First-principles data

Crystal  System  Theory  Remark  Result
amorphous InGaZnO4  O atom (bonded to 3 In and 1 Ga; 3.65 Å from the defect) at an O vacancy holding one H (charge +1; as H on metal; the missing O was bonded to 2 In and 2 Zn; nearest metals In at 2.0 Å, Zn at 2.2 Å, Zn at 2.2 Å, In at 2.6 Å and Zn at 3.2 Å)  r2SCAN  not checked against measurements; a learned potential made the glass; without the cell's charged background, about 0.2 eV higher per unit of positive charge; with the core hole its sign may differ  initial-state O 1s core-level binding energy shift relative to the O average in the defect-free film 0.40 eV; initial-state oxygen 1s core-electron binding energy minus that of the same atom without the defect 0.04 eV
amorphous SiO2 film surface with an areal OH density of 4.1/nm²  reaction O-H* + SiH(NMe2)3 → O-SiH(NMe2)2* + HNMe2 (SiH(NMe2)3 = tris(dimethylamino)silane) at a full inhibitor layer of (dimethylamino)trimethylsilane (bound by SiMe3(NMe2) + H* → SiC3H9* + C2H7N; 2.8 per nm²), less one molecule per cell,, 1.45 nm² supercell, gas pressure 10 Pa  transition-state theory on r²SCAN+rVV10  not checked against measurements; a higher saddle may lie on the way; an unconfirmed saddle; one patch of a glass that a learned potential made; the by-product is still bonded; the slab has a lower form; with estimated vibrations  log10 of the back-reaction rate constant in s⁻¹ at 250 °C 7.4